orthorhombic Ca4Cu5O10 [Cmme] by harmonic phonons (r2SCAN+U, with PBEsol+U's Born charges) -> root-mean-square displacement of Ca along one axis at 298 K by r2SCAN+U 0.09 Å, mean frequency of Ca's vibrations by r2SCAN+U 219 cm⁻¹